{"compound": "calcium rhodium aluminum silicide CaRhAlSi2", "space_group": "#119", "method": "DFT-LDA", "remark": "doubtful: it includes the strain energy of another functional's geometry", "E_f [eV per atom]": -0.74}
{"compound": "TiPdAuIn", "space_group": "F-43m", "method": "AM05", "E_f [eV per atom]": -0.47}
{"compound": "Pt-Ni-Cu compound Pt3Ni2Cu", "space_group": "#123", "method": "MS0", "remark": "doubtful", "E_f [eV per atom]": -0.18}
{"compound": "In2Ga2N3As", "space_group": "#25", "system": "+2.4% biaxial strain in the (010) plane", "method": "optB86b-vdW", "theoretical energy band gap [eV]": 0.00}
{"compound": "Ti-Pt-Ag compound Ti6PtAg", "space_group": "#200", "method": "r2SCAN meta-GGA", "remark": "doubtful: the average over energy may be far from the value at the Fermi level itself, and can even change the other way", "mean density of states in a window of roughly ±0.2 eV centred on EF [states/eV per atom]": 1.068}
{"compound": "Sr6S5Se", "space_group": "C2/m", "system": "+1.5% biaxial strain in the (001) plane", "method": "HSE06 hybrid DFT", "remark": "without LO-TO splitting", "highest Γ-point phonon frequency [cm⁻¹]": 233}
{"compound": "Rh2IrSb", "space_group": "I4/mmm", "method": "GGA-PBEsol", "atomic volume [Å³ per atom]": 15.1}
{"compound": "K4Au4Se3S", "space_group": "Pm", "method": "HSE06 hybrid DFT", "remark": "doubtful: it includes the strain energy of another functional's geometry", "alloy formation enthalpy from the Pnma parent compounds KAuS and KAuSe [meV/atom]": -0.156}
{"compound": "LaAg4Zn", "space_group": "Cmmm", "method": "GGA-PBEsol", "remark": "without LO-TO splitting", "highest Γ-point phonon frequency [cm⁻¹]": 199}
{"compound": "scandium cadmium carbide Sc2Cd2C", "space_group": "#166", "method": "r2SCAN meta-GGA", "ρλ along the c-axis [10⁻¹⁶ Ω m²]": 19.20}
{"compound": "Ca6Ge2O", "space_group": "#225", "system": "on the lattice of Ca6Sn2O", "method": "TASK", "theoretical minimum direct energy gap [eV]": 1.231}
{"compound": "Sn3Pt2S8Se2", "space_group": "#156", "system": "-0.5% uniaxial strain along [11-20]", "method": "rVV10", "E_strained − E_unstrained [meV/atom]": 0.200, "applied uniaxial stress (σ > 0 for tension) [GPa]": -0.575}